First-principles data

crystal  symmetry  method  result
intermetallic La4NiGa  C2/c  DFT (r2SCAN)  Bader partial charge averaged over La sites 0.77 e; Bader partial charge averaged over Ni sites -1.37 e; Bader partial charge averaged over Ga sites -1.69 e
Cu6OF11  P1  DFT (r2SCAN)  Bader partial charge averaged over Cu sites 1.45 e; Bader partial charge averaged over O sites -0.90 e; Bader partial charge averaged over F sites -0.71 e
lead bismuth selenide PbBi2Se4  R-3m  r2SCAN+rVV10  Bader partial charge averaged over Pb sites 0.93 e; Bader partial charge averaged over Bi sites 1.11 e; Bader partial charge averaged over Se sites -0.79 e
Ba3PdZn3  C2/m  DFT (r2SCAN)  Bader partial charge averaged over Ba sites 1.06 e; Bader partial charge averaged over Pd sites -1.11 e; Bader partial charge averaged over Zn sites -0.69 e
Ac(OH)3  P6_3/m  DFT (r2SCAN)  Bader partial charge averaged over Ac sites 2.38 e; Bader partial charge averaged over O sites -1.33 e; Bader partial charge averaged over H sites 0.54 e
ordered MgIn0.8Ga0.2  P4/mmm  DFT (r2SCAN)  Bader partial charge averaged over Mg sites 1.45 e; Bader partial charge averaged over In sites -1.38 e; Bader partial charge averaged over Ga sites -1.72 e
intermetallic YMg2Ni2  I4/mmm  DFT (r2SCAN)  Bader partial charge averaged over Y sites 1.68 e; Bader partial charge averaged over Mg sites 1.40 e; Bader partial charge averaged over Ni sites -2.24 e
Y6UO12  R-3  DFT (r2SCAN)  Bader partial charge averaged over Y sites 2.24 e; Bader partial charge averaged over U sites 2.97 e; Bader partial charge averaged over O sites -1.37 e
BiNi9TeS8  P4/mmm  DFT (r2SCAN)  Bader partial charge averaged over Bi sites 0.99 e; Bader partial charge averaged over Ni sites 0.49 e; Bader partial charge averaged over Te sites -0.06 e; Bader partial charge averaged over S sites -0.67 e
europium dicarbide  C2/c  DFT (r2SCAN)  Bader partial charge averaged over Eu sites 1.64 e; Bader partial charge averaged over C sites -0.82 e
C14H12CdN8S2  P-1  r2SCAN+rVV10  Bader partial charge averaged over Cd sites 1.28 e; Bader partial charge averaged over C sites 0.50 e; Bader partial charge averaged over N sites -1.20 e; Bader partial charge averaged over H sites 0.09 e; Bader partial charge averaged over S sites 0.15 e
K3VO3Se  P2_1/m  DFT (r2SCAN)  Bader partial charge averaged over K sites 0.84 e; Bader partial charge averaged over V sites 2.06 e; Bader partial charge averaged over O sites -1.13 e; Bader partial charge averaged over Se sites -1.20 e
SrSnGe2S6  C2/c  r2SCAN+rVV10  Bader partial charge averaged over Sr sites 1.54 e; Bader partial charge averaged over Sn sites 1.14 e; Bader partial charge averaged over Ge sites 1.43 e; Bader partial charge averaged over S sites -0.92 e
intermetallic Sc11Mg9Pt4  Cmmm  DFT (r2SCAN)  Bader partial charge averaged over Sc sites 1.19 e; Bader partial charge averaged over Pt sites -3.13 e
CaNiP2O7  P-1  r2SCAN+U  Bader partial charge averaged over Ca sites 1.67 e; Bader partial charge averaged over Ni sites 1.45 e; Bader partial charge averaged over P sites 3.87 e; Bader partial charge averaged over O sites -1.55 e
yttrium magnesium hafnium oxide Y2MgHfO6  P2_1/c  DFT (r2SCAN)  Bader partial charge averaged over Y sites 2.22 e; Bader partial charge averaged over Mg sites 1.76 e; Bader partial charge averaged over Hf sites 2.64 e; Bader partial charge averaged over O sites -1.47 e
intermetallic TiNiRh4Zn2  P4/mmm  DFT (r2SCAN)  Bader partial charge averaged over Ti sites 1.56 e; Bader partial charge averaged over Ni sites 0.27 e; Bader partial charge averaged over Rh sites -0.64 e; Bader partial charge averaged over Zn sites 0.36 e
potassium zinc oxide K2Zn6O7  P4_2/mnm  DFT (r2SCAN)  Bader partial charge averaged over K sites 0.83 e; Bader partial charge averaged over Zn sites 1.26 e; Bader partial charge averaged over O sites -1.31 e
calcium magnesium rhodium germanide Ca2MgRh4Ge3  P-4m2  DFT (r2SCAN)  Bader partial charge averaged over Ca sites 1.43 e; Bader partial charge averaged over Mg sites 1.54 e; Bader partial charge averaged over Rh sites -1.04 e; Bader partial charge averaged over Ge sites -0.08 e
scandium niobium antimonide ScNbSb  I4/mmm  DFT (r2SCAN)  Bader partial charge averaged over Sc sites 1.44 e; Bader partial charge averaged over Nb sites 0.27 e; Bader partial charge averaged over Sb sites -1.71 e
intermetallic Y2Pt9Sn  P4/mmm  DFT (r2SCAN)  Bader partial charge averaged over Y sites 1.80 e; Bader partial charge averaged over Pt sites -0.54 e; Bader partial charge averaged over Sn sites 1.24 e
intermetallic Mg8Ag2Al  Imm2  DFT (r2SCAN)  Bader partial charge averaged over Mg sites 1.35 e; Bader partial charge averaged over Ag sites -3.64 e; Bader partial charge averaged over Al sites -3.51 e
intermetallic Hf2Pd2In  P4/mbm  DFT (r2SCAN)  Bader partial charge averaged over Hf sites 1.68 e; Bader partial charge averaged over Pd sites -1.55 e; Bader partial charge averaged over In sites -0.26 e
Ba2ScHO3  P4/nmm  DFT (r2SCAN)  Bader partial charge averaged over Ba sites 1.50 e; Bader partial charge averaged over Sc sites 2.01 e; Bader partial charge averaged over O sites -1.42 e; Bader partial charge averaged over H sites -0.74 e